L10 PtCo, +4.5% biaxial (001) strain at constant perpendicular cell length | PBEsol+DMFT | largest lasting moment of a d shell in the paramagnet: 1.717 μB | largest instantaneous moment of a d shell: 1.965 μB | mass enhancement of the quasiparticles: 5.325
Co4Al3 (space group I4/mmm) | PBEsol+DMFT | largest lasting moment of a d shell in the paramagnet: 0.666 μB | largest instantaneous moment of a d shell: 1.497 μB | mass enhancement of the quasiparticles: 2.351
Mg2Co2Ga3 (space group C2/m) | PBEsol+DMFT | largest lasting moment of a d shell in the paramagnet: 0.198 μB | largest instantaneous moment of a d shell: 1.337 μB | mass enhancement of the quasiparticles: 1.363
WMoSn$_{2}$Pt$_{2}$S$_{12}$ (space group No. 5) | PBEsol+DMFT | largest lasting moment of a d shell in the paramagnet: 0.266 μB | largest instantaneous moment of a d shell: 1.881 μB
VHf$_{2}$S$_{2}$Se$_{4}$ (space group No. 8) | PBEsol+DMFT | largest lasting moment of a d shell in the paramagnet: 1.225 μB | largest instantaneous moment of a d shell: 2.028 μB | mass enhancement of the quasiparticles: 2.007
Rb2NbBr6 (space group Fm-3m) | PBEsol+DMFT | largest lasting moment of a d shell in the paramagnet: 0.931 μB | largest instantaneous moment of a d shell: 1.669 μB
intermetallic RuCo$_{4}$Ni$_{3}$ (space group No. 47) | PBEsol+DMFT | largest lasting moment of a d shell in the paramagnet: 0.939 μB | largest instantaneous moment of a d shell: 1.656 μB | mass enhancement of the quasiparticles: 2.152
barium iron rhodium oxide BaFeRhO$_{6}$ (space group No. 149), 1.5 GPa | PBEsol+DMFT | largest lasting moment of a d shell in the paramagnet: 2.333 μB | largest instantaneous moment of a d shell: 2.760 μB
cubic niobium monocarbide | PBEsol+DMFT | largest lasting moment of a d shell in the paramagnet: 0.072 μB | largest instantaneous moment of a d shell: 1.655 μB | mass enhancement of the quasiparticles: 1.059
intermetallic Ir$_{3}$Co (space group No. 139), uniaxial strain ε = +1% along [001] | PBEsol+DMFT | largest lasting moment of a d shell in the paramagnet: 0.492 μB | largest instantaneous moment of a d shell: 1.565 μB | mass enhancement of the quasiparticles: 1.345
FePS4 (space group C2/m), on the lattice of FePSe4 | PBEsol+DMFT | largest lasting moment of a d shell in the paramagnet: 1.188 μB | largest instantaneous moment of a d shell: 1.835 μB | mass enhancement of the quasiparticles: 4.317
Pd3ZnO6 (space group Cmmm), -1.5% uniaxial strain along [010], other dimensions held | PBEsol+DMFT | largest lasting moment of a d shell in the paramagnet: 0.000 μB | largest instantaneous moment of a d shell: 0.879 μB
intermetallic VSn$_{2}$ (space group No. 180) | PBEsol+DMFT | largest lasting moment of a d shell in the paramagnet: 0.937 μB | largest instantaneous moment of a d shell: 2.256 μB | mass enhancement of the quasiparticles: 1.890
intermetallic Mn$_{3}$CoAl$_{4}$ (space group No. 123) | PBEsol+DMFT | largest lasting moment of a d shell in the paramagnet: 2.605 μB | largest instantaneous moment of a d shell: 2.996 μB
intermetallic Ti$_{6}$PtAl$_{2}$ (space group No. 189), with the lattice vectors of Hf$_{6}$PtAl$_{2}$ | PBEsol+DMFT | largest lasting moment of a d shell in the paramagnet: 0.366 μB | largest instantaneous moment of a d shell: 1.718 μB | mass enhancement of the quasiparticles: 1.324
cesium lithium vanadium iodide Cs$_{2}$LiVI$_{6}$ (space group No. 164), uniaxial strain ε = +1% along [0001] | PBEsol+DMFT | largest lasting moment of a d shell in the paramagnet: 2.173 μB | largest instantaneous moment of a d shell: 2.429 μB
manganese ruthenium germanide MnRuGe (space group No. 194) | PBEsol+DMFT | largest lasting moment of a d shell in the paramagnet: 3.078 μB | largest instantaneous moment of a d shell: 3.332 μB
intermetallic Ru$_{2}$RhNi$_{2}$Ga$_{5}$ (space group No. 166), +1% strain along [0001], no Poisson relaxation | PBEsol+DMFT | largest lasting moment of a d shell in the paramagnet: 0.105 μB | largest instantaneous moment of a d shell: 1.436 μB | mass enhancement of the quasiparticles: 1.199
intermetallic Pd$_{2}$CuSn (space group No. 225) | PBEsol+DMFT | largest lasting moment of a d shell in the paramagnet: 0.000 μB | largest instantaneous moment of a d shell: 0.657 μB | mass enhancement of the quasiparticles: 1.013
CoRh2S4 (space group Fd-3m) | PBEsol+DMFT | largest lasting moment of a d shell in the paramagnet: 0.395 μB | largest instantaneous moment of a d shell: 1.530 μB | mass enhancement of the quasiparticles: 1.316
barium nickel germanide BaNiGe$_{3}$ (space group No. 107) | PBEsol+DMFT | largest lasting moment of a d shell in the paramagnet: 0.029 μB | largest instantaneous moment of a d shell: 0.975 μB | mass enhancement of the quasiparticles: 1.101
intermetallic Mn$_{3}$CoNi$_{4}$ (space group No. 123) | PBEsol+DMFT | largest lasting moment of a d shell in the paramagnet: 2.309 μB | largest instantaneous moment of a d shell: 2.878 μB
Co (space group Pm-3n) | PBEsol+DMFT | largest lasting moment of a d shell in the paramagnet: 0.950 μB | largest instantaneous moment of a d shell: 1.658 μB | mass enhancement of the quasiparticles: 2.536
Al$_{4}$Mn$_{4}$WCr$_{3}$Mo$_{4}$ (space group No. 215) | PBEsol+DMFT | largest lasting moment of a d shell in the paramagnet: 1.107 μB | largest instantaneous moment of a d shell: 2.266 μB | mass enhancement of the quasiparticles: 1.984
vanadium molybdenum nitride VMoN$_{2}$ (space group No. 25) | PBEsol+DMFT | largest lasting moment of a d shell in the paramagnet: 0.098 μB | largest instantaneous moment of a d shell: 1.690 μB | mass enhancement of the quasiparticles: 1.183
ordered Co$_{2}$Si$_{0.5}$Ge$_{0.5}$ (space group No. 31) | PBEsol+DMFT | largest lasting moment of a d shell in the paramagnet: 0.330 μB | largest instantaneous moment of a d shell: 1.430 μB | mass enhancement of the quasiparticles: 1.621
cesium chromium telluride CsCrTe$_{2}$ (space group No. 160), +1% biaxial (0001) strain at constant perpendicular cell length | PBEsol+DMFT | largest lasting moment of a d shell in the paramagnet: 3.418 μB | largest instantaneous moment of a d shell: 3.612 μB
intermetallic FePd$_{7}$ (space group No. 139) | PBEsol+DMFT | largest lasting moment of a d shell in the paramagnet: 3.082 μB | largest instantaneous moment of a d shell: 3.184 μB
strontium scandium titanium oxide SrSc$_{2}$TiO$_{6}$ (space group No. 123), with the lattice vectors of SrSc$_{2}$HfO$_{6}$ | PBEsol+DMFT | largest lasting moment of a d shell in the paramagnet: 0.000 μB | largest instantaneous moment of a d shell: 1.180 μB
manganese monoboride (space group No. 63), biaxially strained by +3% in the (001) plane | PBEsol+DMFT | largest lasting moment of a d shell in the paramagnet: 1.193 μB | largest instantaneous moment of a d shell: 2.226 μB | mass enhancement of the quasiparticles: 2.820
intermetallic MnNi$_{2}$Al$_{4}$ (space group No. 166) | PBEsol+DMFT | largest lasting moment of a d shell in the paramagnet: 1.842 μB | largest instantaneous moment of a d shell: 2.489 μB | mass enhancement of the quasiparticles: 3.014
vanadium iron gallium nitride V$_{2}$FeGaN (space group No. 123) | PBEsol+DMFT | largest lasting moment of a d shell in the paramagnet: 1.210 μB | largest instantaneous moment of a d shell: 2.054 μB | mass enhancement of the quasiparticles: 2.290